First-principles data

crystal, space group, system, theory, result
hexagonal K10N3I, P-6m2, "+3.6% uniaxial deformation along [0001], cell otherwise fixed", PBEsol, average nearest-neighbor distance ⟨dNN⟩ 2.928 Å; shortest center-to-vertex distance in the I coordination polyhedron 4.044 Å; longest I bond length in the first coordination shell 4.044 Å
berlinite AlPO4, -, applied [0001]–[11-20] shear of +2.25%, PBE, average nearest-neighbor distance ⟨dNN⟩ 1.573 Å; shortest center-to-vertex distance in the P coordination polyhedron 1.536 Å; longest P bond length in the first coordination shell 1.542 Å
tetragonal PbSrNb2O6, P4/mmm, "(001) in-plane biaxial strain of +2.4%, no out-of-plane cell relaxation", r2SCAN, average nearest-neighbor distance ⟨dNN⟩ 2.216 Å; shortest center-to-vertex distance in the Pb coordination polyhedron 2.927 Å; longest Pb bond length in the first coordination shell 2.928 Å
Ge3SiO8, C2/m, +1.5% shear strain between [100] and [010], PBEsol, average nearest-neighbor distance ⟨dNN⟩ 1.825 Å; shortest center-to-vertex distance in the Ge coordination polyhedron 1.849 Å; longest Ge bond length in the first coordination shell 1.924 Å
Cd2AsI, -, "sheet, on the lattice of Cd2AsBr", PBE, average nearest-neighbor distance ⟨dNN⟩ 2.700 Å; thickness excluding van der Waals radii 4.172 Å; mean bond length between the I site and its 3 nearest neighbours 3.034 Å
monoclinic Ag2PNS4, Cm, "(001) in-plane biaxial strain of +1.6%, no out-of-plane cell relaxation", PBE+D3(BJ), average nearest-neighbor distance ⟨dNN⟩ 2.035 Å; shortest center-to-vertex distance in the N coordination polyhedron 1.643 Å; longest N bond length in the first coordination shell 1.645 Å
In2Sb2S3Te2Se, -, "nanosheet, using the Bi2Sb2S3Te2Se cell parameters", PBEsol, average nearest-neighbor distance ⟨dNN⟩ 2.618 Å; thickness excluding van der Waals radii 6.850 Å; mean bond length between the In site and its 5 nearest neighbours 2.700 Å
trigonal SrAl2Si2, P-3m1, "+2% uniaxial deformation along [0001], cell otherwise fixed", PBEsol, average nearest-neighbor distance ⟨dNN⟩ 2.654 Å; shortest center-to-vertex distance in the Al coordination polyhedron 2.524 Å; longest Al bond length in the first coordination shell 2.604 Å
alpha-MgCl2, R-3m, "+3% biaxial strain in the (0001) plane, other dimensions held", PBE+D3(BJ), average nearest-neighbor distance ⟨dNN⟩ 2.534 Å; shortest center-to-vertex distance in the Cl coordination polyhedron 2.534 Å; longest Cl bond length in the first coordination shell 2.534 Å
HfNCl, -, nanosheet, PBE, average nearest-neighbor distance ⟨dNN⟩ 2.330 Å; thickness excluding van der Waals radii 6.228 Å; a-axis length 3.588 Å; mean bond length between the Cl site and its 12 nearest neighbours 3.248 Å
monoclinic Zr2Ti2NbN5, C2/m, "(001) in-plane biaxial strain of -3%, no out-of-plane cell relaxation", r2SCAN, average nearest-neighbor distance ⟨dNN⟩ 2.120 Å; shortest center-to-vertex distance in the Ti coordination polyhedron 2.068 Å; longest Ti bond length in the first coordination shell 2.161 Å
orthorhombic YCr5Fe7, Imm2, "(001) in-plane biaxial strain of +2%, no out-of-plane cell relaxation", PBEsol, average nearest-neighbor distance ⟨dNN⟩ 2.351 Å; shortest center-to-vertex distance in the Cr coordination polyhedron 2.159 Å; longest Cr bond length in the first coordination shell 2.653 Å
SnSiSSe3, -, "nanosheet, both in-plane lattice constants changed by +1.2%", r2SCAN, average nearest-neighbor distance ⟨dNN⟩ 2.495 Å; thickness excluding van der Waals radii 3.049 Å; shortest center-to-vertex distance in the Sn coordination polyhedron 2.601 Å; longest Sn bond length in the first coordination shell 2.696 Å
tetragonal In2GaAlN4, I-4, applied [100]–[001] shear of +1.5%, PBEsol, average nearest-neighbor distance ⟨dNN⟩ 1.969 Å; shortest center-to-vertex distance in the N coordination polyhedron 1.895 Å; longest N bond length in the first coordination shell 2.161 Å
hawleyite (CdS), -, "(110) in-plane biaxial strain of -1.5%, no out-of-plane cell relaxation", PBEsol, average nearest-neighbor distance ⟨dNN⟩ 2.500 Å; shortest center-to-vertex distance in the Cd coordination polyhedron 2.500 Å; longest Cd bond length in the first coordination shell 2.501 Å
Ba2In2O5, Ima2, "+2% uniaxial strain along [100], other dimensions held", PBEsol, average nearest-neighbor distance ⟨dNN⟩ 2.222 Å; shortest center-to-vertex distance in the In coordination polyhedron 2.060 Å; longest In bond length in the first coordination shell 2.349 Å
tetragonal CoBi2O6, P42/mnm, using the CoSb2O6 cell parameters, PBEsol, average nearest-neighbor distance ⟨dNN⟩ 1.896 Å; mean bond length between the Bi site and its 6 nearest neighbours 2.116 Å
GdLaBr6, -, "nanosheet, using the GdYBr6 cell parameters", PBE, average nearest-neighbor distance ⟨dNN⟩ 2.847 Å; thickness excluding van der Waals radii 3.337 Å; mean bond length between the La site and its 6 nearest neighbours 2.942 Å
hexagonal SnSSe, P-6m2, using the MoSSe cell parameters, PBE+D3(BJ), average nearest-neighbor distance ⟨dNN⟩ 2.694 Å; mean bond length between the Sn site and its 6 nearest neighbours 2.694 Å
rhombohedral NiPd, R-3m, using the NiFe cell parameters, PBEsol, average nearest-neighbor distance ⟨dNN⟩ 2.391 Å; mean bond length between the Pd site and its 12 nearest neighbours 2.529 Å
trigonal InAuB2C2, P-3m1, using the LiAuB2C2 cell parameters, rev-vdW-DF2, average nearest-neighbor distance ⟨dNN⟩ 1.956 Å; mean bond length between the In site and its 12 nearest neighbours 2.833 Å
monoclinic Zn4SbB3O10, Cm, "+3% uniaxial deformation along [100], cell otherwise fixed", PBE, average nearest-neighbor distance ⟨dNN⟩ 1.594 Å; shortest center-to-vertex distance in the B coordination polyhedron 1.380 Å; longest B bond length in the first coordination shell 1.401 Å
orthorhombic TiTaNbN3, Imm2, "(010) in-plane biaxial strain of +3.6%, no out-of-plane cell relaxation", r2SCAN, average nearest-neighbor distance ⟨dNN⟩ 2.157 Å; shortest center-to-vertex distance in the Ta coordination polyhedron 2.186 Å; longest Ta bond length in the first coordination shell 2.240 Å
TaWSi2C4, P3m1, "-2.4% biaxial strain in the (0001) plane, other dimensions held", r2SCAN, average nearest-neighbor distance ⟨dNN⟩ 1.918 Å; shortest center-to-vertex distance in the Ta coordination polyhedron 2.030 Å; longest Ta bond length in the first coordination shell 2.137 Å